α-cristobalite SiO₂(101) with a single-silanol density of 4.9 nm⁻², band of the symmetric Si-O stretch of O bonded to C and Si (mixed with the motion of the slab's own bonds; the lower in wavenumber of 2 such; one mode per cell) at the reacting site after the step O-H* + SiPh(OMe)3 → O-SiPh(OMe)2* + MeOH, computational cell 1.6 nm² in area by rev-vdW-DF2 (remark: such values missed their lab check in r2SCAN+rVV10; the product may have lower forms; less sure, as it couples to atoms that were held) → harmonic vibrational wavenumber ν̃ 634 cm^-1
β-Si3N4(0001) with 6.0 NH2 and 6.0 NH per nm², band of the rock of CH3 bonded to Si (the 3rd highest in wavenumber of 3 such; 2 modes per cell) at the reacting site after the step N-H* + SiMe3Cl → N-SiMe2Cl* + CH4, 1.5 nm² cell by HSE06-D3(BJ) (remark: such values missed their lab check in r2SCAN+rVV10; the product may have lower forms) → ω_harm (intensity-weighted mean) 716 cm^-1
Si, O–Au defect pair (Oᵢ–Au_Si), charge 0, Cs symmetry, local vibrational mode: the 2nd highest of 2, mostly of atoms other than the defect's O by r2SCAN meta-GGA → ω_harm 603 cm^-1, harmonic vibrational frequency (64-site supercell, single k-point) 599 cm^-1, ¹⁸O-labelled mode wavenumber in the harmonic approximation (label replacing the ¹⁶O of the defect) 602 cm^-1